crystal	space group	case	functional	remark	ΔE_f [eV]
rhombohedral CaIn₂O₆Ti	R3	neutral oxygen vacancy (V_O) (3-fold site), vs. pure elements, 40 atoms/cell	r2SCAN	-	4.80
W7Mo	Im-3m	neutral W vacancy (next to 8 W), 32-atom cell, W-rich	SevenNet-0 (machine-learned potential)	-	3.05
rhombohedral Ag₂Al₇Mg₃	R3̄m	neutral antisite aluminum on the silver sublattice (Al_Ag), vs. pure elements, 48 atoms/cell	TM	doubtful: it includes the strain energy of another functional's geometry	0.64
Mg3Pd	P63cm	neutral Pd-on-Mg antisite (site 4 of 4), 24-atom cell, Pd-rich	r2SCAN	-	-1.09